Calculated properties

Compound & System & Method & Remark & Quadrupole coupling C_Q of ²H [MHz] & Field-gradient asymmetry η \\
\hline
amorphous Ga-Zn oxide (Ga:Zn = 2:1) & H atom (neighbours Ga at 1.64 Å (which has 3 O), Ga at 1.87 Å (4 O); nearest O at 2.50 and 2.59 Å) at an O vacancy holding one H (charge +1; as H on metal; the missing O was bonded to 3 Ga; nearest metals Ga at 1.8 Å, Ga at 2.0 Å, Ga at 2.3 Å, Ga at 3.3 Å and Zn at 3.4 Å) & LAK on r2SCAN geometries & such values missed their lab check, which had only other elements; a learned potential made the glass & 0.082 & 0.22 \\